Calculated properties

## MnCs$_{4}$Br$_{6}$ (R$\bar{3}$c)
r²SCAN+U+rVV10 results
5p orbital population per Cs atom (occupied states): 6.0
VBM-referenced center of mass of the occupied Cs 5p partial DOS: -6.90 eV
3d orbital population per Mn atom (occupied states): 5.2
VBM-referenced center of mass of the occupied Mn 3d partial DOS: -2.95 eV
4p orbital population per Br atom (occupied states): 5.7
VBM-referenced center of mass of the occupied Br 4p partial DOS: -1.21 eV

## IrRuVMg (F$\bar{4}$3m)
DFT (r2SCAN) results
optical reflectivity R at 450 nm: 63 %
optical reflectivity R at 550 nm: 66 %
optical reflectivity R at 633 nm: 65 %
optical reflectivity R at 650 nm: 65 %

## SnAu$_{2}$S$_{3}$ (Cmc2$_{1}$)
r²SCAN+rVV10 results
hole density-of-states effective mass: 0.91 m_0
effective density of states in the valence band at room temperature: 2.2e+19 cm^-3
energy offset between the first and second valence bands: 0.61 eV

## Ca$_{4}$S$_{3}$Cl$_{2}$ (C2/m)
r²SCAN+rVV10 results
EFG V$_{zz}$ (Cl): 2.04 ×10²¹ V/m²
EFG asymmetry parameter η at the Cl site: 0.29
absolute value of the nuclear quadrupole coupling constant of chlorine: 4.04 MHz
max. NQR freq. (Cl): 2.05 MHz

## C21H16O (P-1)
r²SCAN+rVV10 results
EFG V$_{zz}$ (O): 14.5 ×10²¹ V/m²
EFG asymmetry parameter η at the O site: 0.40
absolute value of the nuclear quadrupole coupling constant of oxygen: 8.97 MHz
max. NQR freq. (O): 2.61 MHz

## CdAg$_{2}$GeTe$_{4}$ (I$\bar{4}$)
GW (G0W0 from r²SCAN) results
Z(VBM): 0.72
QP weight at the CBM: 0.74

## NaH$_{2}$PO$_{4}$·H$_{2}$O (Pna2$_{1}$)
DFT (r2SCAN) results
energy offset between the first and second valence bands: 0.00 eV

## HgTl$_{3}$K$_{3}$Br$_{8}$ (R$\bar{3}$m)
r²SCAN + spin-orbit coupling results
r2SCAN gap with SOC: 2.37 eV